First-principles data

Ba2Pd(PO4)2 [C2/m]
functional: PBEsol, with the gap widened to HSE06's
high-frequency dielectric constant with the band gap corrected to the HSE06 value: 2.8
total (electronic + ionic) dielectric constant with the gap shifted to that of HSE06: 7.3

cubic BAs [F-43m], carriers: holes
functional: PBEsol, with the gap widened to HSE06's
high-frequency dielectric constant with the band gap corrected to the HSE06 value: 8.8
total (electronic + ionic) dielectric constant with the gap shifted to that of HSE06: 8.9

ordered BeTe0.8S0.2 [Cc, No. 9]
functional: PBEsol, with the gap widened to HSE06's
high-frequency dielectric constant with the band gap corrected to the HSE06 value: 6.5
total (electronic + ionic) dielectric constant with the gap shifted to that of HSE06: 7.8

3C-SiC
functional: PBEsol, with the gap widened to HSE06's
high-frequency dielectric constant with the band gap corrected to the HSE06 value: 6.3
total (electronic + ionic) dielectric constant with the gap shifted to that of HSE06: 9.6

delafossite LaCuO2 [R-3m]
functional: PBEsol, with the gap widened to HSE06's
high-frequency dielectric constant with the band gap corrected to the HSE06 value: 4.1
total (electronic + ionic) dielectric constant with the gap shifted to that of HSE06: 12.2

ZnAs2 [P2_1/c, No. 14]
functional: PBEsol, with the gap widened to HSE06's
high-frequency dielectric constant with the band gap corrected to the HSE06 value: 12.3
total (electronic + ionic) dielectric constant with the gap shifted to that of HSE06: 14.2

rutile SnO2 [P4_2/mnm, No. 136]
functional: PBEsol, with the gap widened to HSE06's
high-frequency dielectric constant with the band gap corrected to the HSE06 value: 4.0
total (electronic + ionic) dielectric constant with the gap shifted to that of HSE06: 11.9

zinc-blende BeSe [F-43m, No. 216], carriers: holes
functional: PBEsol, with the gap widened to HSE06's
high-frequency dielectric constant with the band gap corrected to the HSE06 value: 5.5
total (electronic + ionic) dielectric constant with the gap shifted to that of HSE06: 7.2

SrAl2C2 [P-3m1, No. 164], carriers: electrons
functional: PBEsol, with the gap widened to HSE06's
high-frequency dielectric constant with the band gap corrected to the HSE06 value: 8.6
total (electronic + ionic) dielectric constant with the gap shifted to that of HSE06: 21.1

GaP, carriers: holes
functional: PBEsol, with the gap widened to HSE06's
high-frequency dielectric constant with the band gap corrected to the HSE06 value: 9.5
total (electronic + ionic) dielectric constant with the gap shifted to that of HSE06: 11.5

HgBeTe2 [I-42d, No. 122], carriers: electrons
functional: PBEsol, with the gap widened to HSE06's
high-frequency dielectric constant with the band gap corrected to the HSE06 value: 9.5
total (electronic + ionic) dielectric constant with the gap shifted to that of HSE06: 14.5

chalcopyrite CuGaTe2 [I-42d, No. 122], carriers: holes
functional: PBEsol, with the gap widened to HSE06's
high-frequency dielectric constant with the band gap corrected to the HSE06 value: 10.0
total (electronic + ionic) dielectric constant with the gap shifted to that of HSE06: 11.6